{"formula": "In3Al3As5Sb", "sg": "Cm", "xc": "PBEsol", "m_h* (harmonic average over directions) [m_0]": 0.096}
{"formula": "Ga2Sc2BN5", "sg": "Imm2", "xc": "TASK", "m_h* (harmonic average over directions) [m_0]": 0.969}
{"formula": "KH2I", "sg": "Pmmn", "xc": "LDA", "remark": "doubtful", "m_h* (harmonic average over directions) [m_0]": 1.585}
{"formula": "Cu₂LaO₂ScTe₂", "sg": "#99", "xc": "optPBE-vdW", "remark": "doubtful", "m_h* (harmonic average over directions) [m_0]": 0.414}
{"formula": "AgAsSnS4", "sg": "Imma", "xc": "r2SCAN", "remark": "doubtful", "m_h* (harmonic average over directions) [m_0]": 1.032}
{"formula": "Rb2SeCl4I2", "sg": "I4/mmm", "xc": "r2SCAN", "remark": "doubtful", "m_h* (harmonic average over directions) [m_0]": 1.786}
{"formula": "ordered MgSiP₁.₅As₀.₅", "sg": "#5", "xc": "MS1", "m_h* (harmonic average over directions) [m_0]": 0.381}
{"formula": "Li2TlGaS4", "sg": "I-4", "xc": "PBEsol", "remark": "doubtful: two programs disagree under PBEsol", "m_h* (harmonic average over directions) [m_0]": 0.566}
{"formula": "ReSSe", "sg": "F-43m", "xc": "r2SCAN", "m_h* (harmonic average over directions) [m_0]": 0.536, "maximum zone-centre phonon frequency ω_max of the modelled cell [cm^-1]": 473.5}
{"formula": "Bi2SbAsSe2Te4", "sg": "Pm", "xc": "rVV10", "remark": "doubtful: the gap is so narrow that the bands may be inverted", "m_h* (harmonic average over directions) [m_0]": 0.202}
{"formula": "NaCu3S2", "sg": "P-3m1", "xc": "HLE16", "m_h* (harmonic average over directions) [m_0]": 1.030}
{"formula": "Al4BAs3P2", "sg": "R3m", "xc": "r2SCAN", "m_h* (harmonic average over directions) [m_0]": 0.271}
{"formula": "Hf₃S₈Sn", "sg": "#3", "xc": "WC", "remark": "doubtful: the gap is so narrow that the bands may be inverted", "m_h* (harmonic average over directions) [m_0]": 0.347}
{"formula": "C₂N₄SrZn", "sg": "#63", "xc": "r2SCAN", "m_h* (harmonic average over directions) [m_0]": 1.569}
{"formula": "Rb3NaCuI5", "sg": "Imm2", "xc": "AK13", "remark": "doubtful", "m_h* (harmonic average over directions) [m_0]": 1.504}
{"formula": "BInPSb", "sg": "#160", "xc": "PBEsol+D3", "m_h* (harmonic average over directions) [m_0]": 0.148}
{"formula": "Br₂I₄Rb₂Th", "sg": "#12", "xc": "r2SCAN", "remark": "doubtful", "m_h* (harmonic average over directions) [m_0]": 1.329}
{"formula": "Ac3LuO6", "sg": "Cm", "xc": "r2SCAN", "remark": "doubtful", "m_h* (harmonic average over directions) [m_0]": 2.128}
{"formula": "ordered CdS₀.₇₅Te₀.₂₅", "sg": "#6", "xc": "r2SCAN", "m_h* (harmonic average over directions) [m_0]": 0.336, "maximum zone-centre phonon frequency ω_max of the modelled cell [cm^-1]": 280.9}
{"formula": "PtS₄Se₂Sn₃Te₂", "sg": "#8", "xc": "LDA", "m_h* (harmonic average over directions) [m_0]": 0.504}
{"formula": "Br₄LiSc", "sg": "#10", "xc": "LDA", "m_h* (harmonic average over directions) [m_0]": 0.888}
{"formula": "Ga2ZnGeO6", "sg": "R3", "xc": "r²SCAN+D3(BJ)-ATM", "m_h* (harmonic average over directions) [m_0]": 2.002}
{"formula": "Hf₂N₂S", "sg": "#139", "xc": "SG4", "m_h* (harmonic average over directions) [m_0]": 0.663, "G_VRH [GPa]": 29.98, "polycrystalline Young's modulus (Hill) [GPa]": 83.87, "stiffness matrix element C11 [GPa]": 174.9, "stiffness matrix element C12 [GPa]": 112.2}
{"formula": "InKSe₂", "sg": "#119", "xc": "PBEsol", "m_h* (harmonic average over directions) [m_0]": 0.911, "G_VRH [GPa]": 13.01, "polycrystalline Young's modulus (Hill) [GPa]": 34.10, "stiffness matrix element C11 [GPa]": 70.03, "stiffness matrix element C12 [GPa]": 7.49}